(2×1)-reconstructed Si(100) surface with one Si–OH and one Si–H per dimer, all Si–OH on the same side of the row, C atom (in a molecule with no bond to the surface; bonded to 3 F and C) of intact adsorbed CF3COOH, coverage 0.85 × 10¹⁴ cm⁻²
functional: r²SCAN ΔSCF on r²SCAN+rVV10 geometries
remark: not checked against measurements; the surface is metastable, as it has a lower form; at best metastable, as a reacted form is lower
initial-state C 1s CLS vs. C with 3 F and one C as nearest neighbors in CF3COOH vapor: -0.29 eV

clean NiAl(110), C atom (bonded to 3 H and N; C-N 1.45 Å; one of 2 alike) of intact adsorbed Ti(NMe2)4, coverage 1.08 × 10¹⁴ cm⁻²
functional: r²SCAN ΔSCF on r²SCAN+rVV10 geometries
remark: not checked against measurements
initial-state part of the C 1s shift (relative to C bonded to 3 H and N in gaseous Ti(NMe2)4, a mean over 8 such atoms, after adding the adsorbate-free surface's work function): 1.88 eV

hydroxylated α-Al2O3(0001) surface with 15.3 bridging OH groups per nm², C atom (in C8H11O2Si; bonded to 3 H and O; one of 2 alike) of the adsorbed product of the step O-H* + SiPh(OMe)3 → O-SiPh(OMe)2* + MeOH, coverage 0.73 × 10¹⁴ cm⁻²
functional: r²SCAN ΔSCF on r²SCAN+rVV10 geometries
remark: not checked against measurements; the product may have lower forms
initial-state part of the C 1s shift (relative to C bonded to 3 H and O in gaseous SiPh(OMe)3): -0.06 eV

α-cristobalite SiO2(101) slab with single (Q3) silanols at a coverage of 4.9 nm⁻², C atom (in a molecule with no bond to the surface; bonded to O and 2 C; one of 2 alike) of intact adsorbed hexafluoroacetylacetone (enol), coverage 0.61 × 10¹⁴ cm⁻²
functional: r²SCAN ΔSCF on r²SCAN+rVV10 geometries
remark: not checked against measurements
initial-state part of the C 1s shift (relative to C bonded to O and 2 C in gaseous Hhfac, a mean over 2 such atoms): 0.66 eV